TaWMo (Fmm2) by DFT (PBE) => formation enthalpy -0.08 eV/atom